Calculated properties

Q: What does r2SCAN give for an O atom (bonded to 3 In and 1 Ga; 3.73 Å from the defect) at interstitial H (charge -1; as a hydroxyl; nearest metals In at 2.6 Å, In at 2.6 Å, In at 2.7 Å, Ga at 2.8 Å and In at 2.8 Å) in amorphous In-Ga-Zn oxide (In:Ga:Zn = 2:2:1) (remark: such values missed their lab check; a learned potential made the glass; it may ionize in a larger cell; metals trap two of the electrons, and in HSE06 such forms are almost never as stable as charge +1)?
A: The quadrupole coupling C_Q of ¹⁷O is -3.02 MHz and the field-gradient asymmetry η is 0.51.

Task: estimate the r2SCAN+rVV10 result for the reaction Ta-O + H2 → Ta-H + H-O of one molecule with one Ta-O bond in amorphous Ta2O5 (at one 1.95 Å bond picked as typical, with the attacked Ta bonded to 6 O, and the leaving O to 2 Ta at an angle of 145° to the bond) (remark: not checked against measurements; a learned potential made the glass; the search is unsure in glasses with a metal).
Answer: energy of the molecule beside the bond before it reacts (relative to the free gas and the empty glass) 0.79 eV

Task: estimate the r2SCAN result for an O atom (bonded to 1 Ga and 2 Zn; 3.87 Å from the defect) at interstitial H (charge +1; as a hydroxyl; nearest metals Zn at 2.3 Å, In at 2.6 Å, In at 2.7 Å, In at 2.7 Å and Zn at 3.0 Å) in amorphous multicomponent oxide with In, Ga and Zn cations in a mole ratio of 5:1:3 (remark: such values missed their lab check; a learned potential made the glass).
Answer: quadrupole coupling C_Q of ¹⁷O 4.56 MHz and field-gradient asymmetry η 0.66

Q: What does optB88-vdW//rev-vdW-DF2 give for AlH(CH$_3$)$_2$Cl(ads) → AlH(CH$_3$)$_2$(ads) + Cl(ads) on Al-terminated θ-phase CuAl$_2$(001) (remark: the same calculation in rev-vdW-DF2 missed its lab check; an adsorbate has partly split)?
A: The activation barrier from the adsorbed reactant is 0.27 eV.

Q: What does harmonic transition-state theory on r2SCAN+rVV10//rev-vdW-DF2 give for the reaction CH3C(CH2)CH3* → CH3C(CH2)CH2* + H* on Si-terminated tetragonal WSi2(112) (remark: the same calculation in rev-vdW-DF2 missed its lab check on barriers)?
A: The log10 of the forward rate constant in s⁻¹ (200 °C) is 7.4, the log10 of the forward rate constant in s⁻¹ (300 °C) is 8.5, the log10 of the forward rate constant in s⁻¹ (400 °C) is 9.3, the log10 of the backward rate constant in s⁻¹ (300 °C, per site at unit coverages) is 4.5 and the log10 of the reaction probability per collision from the gas (300 °C) is 0.0.

Task: estimate the r2SCAN ΔSCF on r2SCAN+rVV10 geometries result for a C atom (in C5H13O2Si; bonded to 3 H and C) of the adsorbed product of the step O-H* + Si(nPr)(OMe)3 → O-Si(nPr)(OMe)2* + MeOH on α-cristobalite SiO2(101) with 4.9 single silanols per nm² (coverage 0.61 per nm²) (remark: not checked against measurements; the product may have lower forms).
Answer: core-level C 1s binding-energy shift (relative to C bonded to 3 H and C in gaseous Si(nPr)(OMe)3) -0.22 eV, initial-state part of the C 1s shift (relative to C bonded to 3 H and C in gaseous Si(nPr)(OMe)3) 0.54 eV and final-state (screening) part of the C 1s shift (relative to C bonded to 3 H and C in gaseous Si(nPr)(OMe)3) -0.76 eV

Task: estimate the r2SCAN result for an O atom (bonded to 2 In and 1 Ga; to 3 In and 1 Ga without the defect; 3.48 Å from the defect) at an O vacancy (charge +2; the missing O was bonded to 2 In and 1 Ga; nearest metals In at 2.5 Å, In at 2.6 Å, Ga at 2.9 Å, Ga at 3.1 Å and In at 3.5 Å) in amorphous In-Ga oxide (In:Ga = 3:1) (remark: not checked against measurements; a learned potential made the glass; without the cell's charged background, about 0.2 eV higher per unit of positive charge; with the core hole its sign may differ).
Answer: initial-state O 1s binding-energy shift (relative to its element's mean in the defect-free film) -0.05 eV and initial-state O 1s binding-energy shift (relative to the same atom without the defect) -0.01 eV

Task: estimate the r2SCAN+rVV10 result for TiO$_2$ in the rutile structure with Al on 2 of the Ti sites and 1 O site left vacant in 16 formula units (lowest arrangement found, (100) film at 0% biaxial strain, space group Fmm2) (remark: not checked against measurements; functionals give different space groups).
Answer: mean bond length of Al 1.901 Å, shortest bond of Al 1.865 Å, effective coordination number of Al 5.9, largest displacement of Al from its ideal site 0.07 Å, mean bond length of Ti 1.936 Å and shortest bond of Ti 1.752 Å

Task: estimate the r2SCAN ΔSCF on r2SCAN+rVV10 geometries result for a C atom (in C2H5Zn; bonded to 2 H, C and Zn) of reacted ZnEt2 (split into C2H5Zn (on W) and C2H5 (on W)) on bare W(110) (coverage 0.88 per nm²) (remark: not checked against measurements; other products may be lower).
Answer: core-level C 1s binding-energy shift (relative to C bonded to 2 H, C and Zn in gaseous ZnEt2, after adding the adsorbate-free surface's work function) -1.42 eV, initial-state part of the C 1s shift (relative to C bonded to 2 H, C and Zn in gaseous ZnEt2, after adding the adsorbate-free surface's work function) 0.72 eV and final-state (screening) part of the C 1s shift (relative to C bonded to 2 H, C and Zn in gaseous ZnEt2, after adding the adsorbate-free surface's work function) -2.14 eV

Task: estimate the transition-state theory on optB88-vdW//r2SCAN+rVV10 result for the reaction [C6H7N]* + MoO2Cl2 → [C6H7N]·MoO2Cl2 at a full inhibitor layer of aniline (bound by aniline → aniline*; 0.9 per nm²) on non-crystalline Al$_2$O$_3$ with an areal fluorine density of 7.2 atoms nm⁻² (1.11 nm² slab cell, gas phase at 10 Pa) (remark: not checked against measurements; one patch of a glass that a learned potential made; the slab has a lower form; with estimated vibrations).
Answer: Arrhenius activation energy of the reaction from the adsorbed state (400 °C) 1.48 eV, log10 of the rate constant of the reaction from the adsorbed state in s⁻¹ (400 °C) 2.2, log10 of the reverse rate constant in s⁻¹ (400 °C) 12.7, Arrhenius activation energy of desorption of the gaseous product (400 °C) 1.05 eV, log10 of the rate constant of desorption of the gaseous product in s⁻¹ (400 °C) 10.4 and log10 of the reaction probability per collision (400 °C) -10.5

Task: estimate the r2SCAN with spin–orbit coupling + Boltzmann transport with a constant mean free path result for B2 TiOs (Pm-3m) (r2SCAN structure) (remark: the same calculation in r2SCAN missed its lab check).
Answer: apparent carrier density from the size of the mean Hall coefficient at 295 K 2.39 ×10²² cm⁻³ and Hall mobility at 295 K per nm of mean free path 1.09 cm²/(V s)

Task: estimate the LDA result for Pca2₁ HfO$_2$ ((011)-oriented film under +2% epitaxial (biaxial) strain, coherent switching in which polar and spacer layers interchange) (remark: not checked against measurements).
Answer: switching barrier 86.4 meV per formula unit and spontaneous polarization (half the charge switched along c) 52.1 μC/cm²